First-principles data

The etch step *AuBr + *Br → AuBr2(g) (the Au is an adatom, and takes Br from the terrace) on Au(111) with 0.9×10¹⁴ Br/cm² on its terrace (surface unit cell of 1.16 nm²) was studied in r2SCAN+rVV10, where its Au-Br separation at the saddle point (bond formed in the reaction) equals 3.06 angstrom, its Au-Br distance at the transition state, a bond that the reaction breaks, shorter of two equals 2.98 angstrom, its Au-Br distance at the transition state, a bond that the reaction breaks, longer of two equals 5.23 angstrom and its lower bound on the magnitude of the transition-state imaginary frequency equals 37 cm-1.